Simulation summary

Calculations on Al₈C₃N₄ in No. 166 with r²SCAN + SOC (remark: The undoped crystal's own electrons and holes change the coefficient by 10 μV/K or more up to 10²¹ per cm³ at 300 K, up to 10²¹ at 600 K and up to 10²¹ at 900 K, and the second set's often at heavier doping and lower temperature too. Those values, of which some even have their sign reversed, hang on the overlap, and on giving electrons and holes the same relaxation time. r2SCAN can close a real gap. HSE06 gives these bands no gap) yield a c-axis Seebeck coefficient α_c (undoped, T = 300 K) of 10 μV/K, a c-axis Seebeck coefficient α_c (undoped, T = 600 K) of 19 μV/K and a c-axis Seebeck coefficient α_c (undoped, T = 900 K) of 26 μV/K.
Calculations on BaAl2Ge2 in Pnma with r²SCAN + SOC (remark: The undoped crystal's own electrons and holes change the coefficient by 10 μV/K or more up to 10²⁰ per cm³ at 300 K, up to 10²⁰ at 600 K and up to 10²⁰ at 900 K, and the second set's often at heavier doping and lower temperature too. Those values, of which some even have their sign reversed, hang on the overlap, and on giving electrons and holes the same relaxation time. r2SCAN can close a real gap. HSE06 gives these bands no gap) yield a thermopower S (undoped, b direction, 300 K) of -16 μV/K.
With HSE06 + SOC, we obtain for BaMg2Sn2 in P4/nmm an undoped Seebeck coefficient at room temperature of 3 μV/K, an undoped Seebeck coefficient at 600 K of 3 μV/K and an undoped Seebeck coefficient at 900 K of -2 μV/K.
With HSE06 + SOC, we obtain for BiAsS₃ in No. 62 an intrinsic S_aa(600 K) of -379 μV/K, a thermopower S (undoped, b direction, 600 K) of -887 μV/K and a c-axis Seebeck coefficient α_c (undoped, T = 600 K) of 608 μV/K.
Calculations on Ag₃VSe₃S in No. 160 with HSE06 + SOC (remark: The electrons are so heavy that they may hop rather than move in bands, which the calculation assumes) yield an intrinsic S_aa(900 K) of 765 μV/K and a c-axis Seebeck coefficient α_c (undoped, T = 900 K) of 777 μV/K.
With r²SCAN + SOC, we obtain for Sr₃AlSb₃ in No. 64 (remark: The undoped crystal's own electrons and holes change the coefficient by 10 μV/K or more up to 10¹⁹ per cm³ at 900 K, and the second set's often at heavier doping and lower temperature too. Those values hang on the gap, and on giving electrons and holes the same relaxation time. r2SCAN usually makes a gap too narrow. HSE06 gives these bands a gap of 0.83 eV) a c-axis Seebeck coefficient α_c (undoped, T = 300 K) of -1 μV/K.
With HSE06 + SOC, we obtain for Cs₃AuGe₄ in No. 59 an undoped Seebeck coefficient at 600 K of 101 μV/K.
Calculations on Ga2S3 in Cm with r²SCAN + SOC yield an undoped Seebeck coefficient at 900 K of -513 μV/K.